First-principles data

formula, space group, case, method, remark, surface energy [J/m²]
zirconium vanadium phosphide ZrVP, Pnma, (001) face, r2SCAN, -, 2.39
CsTaNbSe4, Pmm2, "(010) surface, another cut", r2SCAN, -, 0.50
Li-Ir-Ga compound Li2IrGa, F-43m, (111) face, PBE, -, 0.90
Sr-La-Ir-Sn compound SrLa2Ir3Sn3, Amm2, (011) face, PBE, -, 0.91
magnesium molybdenum oxide MgMoO3, C2/m, (110) face, r2SCAN, -, 0.77
tungsten oxide WO2, P6_3/mmc, (0001) face, r2SCAN, -, 0.04
silver titanium tantalum sulfide AgTi2TaS6, R-3, (0001) face, r2SCAN+rVV10, -, 0.48
rock-salt SnAs, Fm-3m, (110) surface, PBE, -, 0.43
thorium antimonide ThSb2, P4/nmm, (001) face, r2SCAN+rVV10, -, 0.79
Zn2(BO3)(OH), P2_1, (001) face, r2SCAN+rVV10, -, 0.69
(111) cubic ZrOS surface, -, -, r2SCAN, -, 0.86
Au-Bi compound Au2Bi, Fd-3m, (111) face, PBE, -, 0.67
SrIrBe2, R-3m, "(0001) surface, another cut", r2SCAN, -, 1.00
(100) HfPSe surface, P4/nmm, differently terminated, r2SCAN, -, 1.35
TlCl3, Cmcm, (021) surface, r2SCAN+rVV10, perhaps lowered by a distortion, 0.15
beryllium uranium oxide BeUO4, Cmcm, (110) face, r2SCAN+rVV10, -, 0.61
barium nickel carbide BaNiC, Pnma, (101) face, r2SCAN, -, 0.54
Cs-Pt compound CsPt2, Fd-3m, (100) face, PBE, -, 0.16
SrTh4Co3Ni, Pmmn, "(001) surface, no spin", r2SCAN+rVV10, -, 0.45
molybdenum phosphide MoP, P-6m2, (30-31) face, r2SCAN, -, 2.29
cerium rhodium antimonide CeRhSb, P6_3/mmc, (10-12) face, r2SCAN+rVV10, -, 0.97
Yb2MgSi2, P4/mbm, (201) surface, r2SCAN+rVV10, -, 1.26
Ti2IrCuSn2, I-42d, (101) surface, r2SCAN, -, 1.82
barium aluminum thorium nitride BaAl2ThN4, P2_1, (100) face, r2SCAN+rVV10, -, 1.05
Ir2TlP2, I4/mmm, "(001) surface, another cut", r2SCAN+rVV10, -, 0.47
(120) Yb3GeO surface, Pnma, -, r2SCAN+rVV10, -, 1.17
rock-salt YSb, Fm-3m, (100) surface, PBE, -, 0.53
(0001) Ti3As4Se2S4 surface, P-3m1, -, r2SCAN, -, 0.05
Li-Pd-Bi compound Li2PdBi, F-43m, (210) face, r2SCAN+rVV10, -, 0.91
calcium lanthanum indium nitride Ca2La7In3N3, Cmmm, (130) face, PBE, -, 0.78
AcPt2Si2, C2/m, (10-1) surface, r2SCAN, -, 1.22
BaInSiH, R-3m, (0001) surface, r2SCAN+rVV10, -, 0.40